Calculated properties

- SnV$_{3}$ in Cmcm: r2SCAN formation energy -0.1 eV per atom [experiment: SnV3 (cubic, Pm-3n): formation enthalpy = -66.9 kJ/mol (298 K)]
- MoO$_{5}$Tl$_{4}$ in P31c: r2SCAN formation energy -1.3 eV per atom